Calculated properties

Q: What does HISS give for the (100) facet of Bi2CdCa2 (Cmc21, #36) (9.5 Å thin film)?
A: The theoretical electronic band gap is 0.77 eV.